Calculations on Cr3Al2C [P4132] (spin polarization neglected) with r2SCAN meta-GGA yield a formation energy from the elements of 0.05 eV per atom.